First-principles data

tetragonal Ba$_{4}$PbO$_{5}$ (I4), +2% isotropic strain within the (001) plane by HISS+SOC => calculated lowest direct bandgap 4.073 eV
monoclinic K$_{2}$NaH$_{3}$F$_{6}$ (C2/m) by DFT-PBEsol => mean high-frequency relative permittivity 1.735, static refractive index n(0) averaged over directions 1.317
tetragonal ScIn$_{2}$AlN$_{4}$ (I$\bar{4}$) by DFT-HSE06 => calculated lowest direct bandgap 3.073 eV
monoclinic Ga$_{2}$O$_{3}$, -2% uniaxial strain parallel to [010] by DFT-PBEsol => total energy per atom referenced to zero strain 3.633 meV atom⁻¹, σ$_{uniaxial}$ (tensile > 0) -5.560 GPa